Simulation summary

Crystal  Symmetry  Case  Method  Remark  Result
As2 I2 Sb2 Se5  C2  gap: HSE06, wavelength: 589, thickness: 500  r²SCAN+rVV10 with independent particles and HSE06's gap  -  independent-particle electronic dielectric constant 9.94
Na1 Pb2 S4 Sb1  Cm  -  r²SCAN  -  volume per atom 26 Å^3/atom
ZrTiNb4  P-3m1  -  r²SCAN  -  net magnetic moment μ 0.0 μB per atom
N1 O1 P1  Cc  -  HSE06  -  high-frequency relative permittivity 2.91; frequency of the softest optical mode at the Brillouin-zone center 213 1/cm; highest phonon frequency at Γ with the non-analytical term correction 1520 1/cm
H1 Li1 O4 W1  P-1  -  r²SCAN  -  volume per atom 12 Å^3/atom
LiBe2O2  R-3m  -  r²SCAN+rVV10  -  D_calc 2.36 g/cm³; decomposition energy (negative if stable) 277 meV per atom; E_coh 5.16 eV atom⁻¹; density of states at the Fermi level 0.09 per eV per atom
ordered Zr0.25Ti0.75H  Cmmm  -  r²SCAN  the magnetic order is undecided  largest local moment 0.20 μB; magnetization 0.01 T; abs((N_↑ − N_↓)/(N_↑ + N_↓)) at EF 5 %; magnetic energy difference ΔE = E_other − EFM (lowest-energy other order) 1.1 meV per magnetic atom
Al1 Re2 Ta1  Fm-3m  -  r²SCAN  -  D_calc 15.80 g/cm³; decomposition energy (negative if stable) 146 meV per atom; E_coh 6.95 eV atom⁻¹; density of states at the Fermi level 0.76 per eV per atom